Computed values

At the r²SCAN level, NiAu2CuSn2 [Immm] (+2.25% uniaxial strain along [001], other dimensions held) shows a mean distance to the closest neighbouring atom of 2.702 Å, a minimum distance from Ni to its nearest neighbors of 2.740 Å and a distance from Ni to its farthest first-shell neighbor of 2.884 Å.

At the HSE06 level, La2GaAl2Ge [P-6m2] (+1% biaxial strain in the (0001) plane, other dimensions held) shows a theoretical Eg of 0.00 eV.

At the HISS level, Hf2TaNbSiGe [C2/c] shows a volume of 17.9 Å³ per atom.

At the HSE06 level, monoclinic AlNbO4 (+1.5% uniaxial strain along [010]) shows a theoretical Eg of 5.07 eV.

Experimentally, InS (Pnnm) has a formation enthalpy of -32 kcal/mol (298 K). At the vdW-DF3-opt2 level, InS [Fmm2] shows an E_form of -0.61 eV per atom.

According to GGA-PBEsol, PdAu2AgIn [P3m1] has a mean density of states in a window of roughly ±0.2 eV centred on EF of 0.342 states/eV per atom.

According to PET-OMat-S (machine-learned potential), Ta3RhPt2 [P4/mmm] has an E_form of -0.58 eV per atom.

According to MACE-MPA-0 (machine-learned potential), InGa3Al4Sb8 [R3m] has a bulk modulus B of 49 GPa.